Computed values

We ran harmonic transition-state theory on RPBE//rev-vdW-DF2 on the reaction AlH3(N(CH3)3)* → AlH2(N(CH3)3)* + H* on Ru(0001) precovered with 11.8 F per nm² (1.02 nm² cell) (remark: an adsorbed state may be short-lived; it may split as it lands; the saddle has no imaginary mode on a rigid slab; the saddle is mainly another motion than the bond's breaking; may be too fast, as any rise to the separated fragments isn't counted) and found that its base-10 logarithm of the forward reaction rate constant in s⁻¹ at 200 °C is 12.2, its base-10 logarithm of the forward reaction rate constant in s⁻¹ at 300 °C is 12.2 and its base-10 logarithm of the forward reaction rate constant in s⁻¹ at 400 °C is 12.2.
When H2O2* → 2 OH* on O-precovered Rh(111) (11.9 O/nm²) (periodic surface cell of 1.01 square nanometres) is calculated with harmonic transition-state theory on optB88-vdW//rev-vdW-DF2 (remark: the same calculation in rev-vdW-DF2 missed its lab check on clean surfaces' barriers), the base-10 logarithm of the forward reaction rate constant in s⁻¹ at 200 °C is 9.4, the base-10 logarithm of the forward reaction rate constant in s⁻¹ at 300 °C is 10.1, the base-10 logarithm of the forward reaction rate constant in s⁻¹ at 400 °C is 10.5 and the base-10 logarithm of the per-site reverse rate constant in s⁻¹ at 300 °C and unit coverages is 1.2.
We ran harmonic transition-state theory on r²SCAN+rVV10//rev-vdW-DF2 on the HCOOH + F → HCOO + HF reaction with all species adsorbed on Ir(100) (remark: the same calculation in rev-vdW-DF2 missed its lab check on barriers; a lower minimum lies just before the saddle) and found that its lg(kf/s⁻¹) at 200 °C, site-normalised, unit coverages is 13.0, its lg(kf/s⁻¹) at 300 °C, site-normalised, unit coverages is 12.7 and its lg(kf/s⁻¹) at 400 °C, site-normalised, unit coverages is 12.4.
We ran harmonic transition-state theory on RPBE//rev-vdW-DF2 on the surface reaction CH3CH2OH(ads) → CH2CH2OH(ads) + H(ads) on Cp-covered Mo(110) (2.3 Cp nm⁻²) (periodic surface cell of 1.75 square nanometres) (remark: the reactant is unbound in this method, so this means little) and found that its base-10 logarithm of the forward reaction rate constant in s⁻¹ at 200 °C is 2.8, its base-10 logarithm of the forward reaction rate constant in s⁻¹ at 300 °C is 4.5 and its base-10 logarithm of the forward reaction rate constant in s⁻¹ at 400 °C is 5.6.